Computed values

Q: What does GGA-PBEsol give for ordered MnS0.4Te0.6 (R3m) (remark: not the ground state)?
A: The density of states within about 0.2 eV of the Fermi energy is 0.695 states/eV per atom, the spin polarization ratio near the Fermi energy is -34.92 % and the maximum local spin moment is 4.214 Bohr magnetons.

Task: estimate the r²SCAN result for Ag2Au3Sn intermetallic (P1).
Answer: E_form -0.05 eV per atom

Task: estimate the r²SCAN result for Mo3IrAgAl3 intermetallic (P3m1).
Answer: ρ(300 K) 71.5 μΩ cm

Q: What does HSE06 give for γ-titanium aluminide (P4/mmm) (-2% strain applied along the [001] axis) (remark: without LO-TO splitting)?
A: The ω_max(Γ) is 311 1/cm.

Q: What does GGA-PBEsol give for ordered In0.25Al0.75P0.75Sb0.25 (P3m1) (with the lattice vectors of InGa3P3Sb)?
A: The lowest zone-center optical phonon frequency (negative if imaginary) is 44.24 1/cm.

Task: estimate the r²SCAN result for GaAsSe4 (P-42c) (remark: doubtful).
Answer: direction-averaged hole mass m_h (harmonic mean) 0.889 m_0

Task: estimate the DD-r²SCANH result for ordered In0.75Al0.25P0.5As0.5 (Amm2) ([001] axis strained by +1.5%, remaining dimensions unchanged).
Answer: theoretical VBM–CBM gap 1.36 eV

Q: What does GGA-PBEsol give for ordered MgSe0.4Te0.6 (I-4m2) ([001] axis strained by +1.6%, remaining dimensions unchanged)?
A: The E(ε) − E(0) is 1.111 meV per atom and the axial stress under uniaxial loading (tensile positive) is 0.733 GPa.

Task: estimate the PET-OMat-S+D3(BJ) (machine-learned potential) result for stannite copper cadmium germanium selenide.
Answer: V/N 22.9 Å^3/atom

Q: What does SCAN+rVV10 give for silver cadmium tin telluride (Ag2CdSnTe4) (I-42m)?
A: The V/N is 32.9 Å^3/atom.

Q: What does PET-OMat-S (machine-learned potential) give for rubidium silver thorium sulfide (Rb2Ag2ThS4) (C2/m) (remark: without LO-TO splitting)?
A: The ω_max(Γ) is 274 1/cm.

Task: estimate the GGA-PBEsol result for Y2Ir2In intermetallic (Immm) (+1.5% biaxial strain parallel to (100)).
Answer: V/N 21.2 Å^3/atom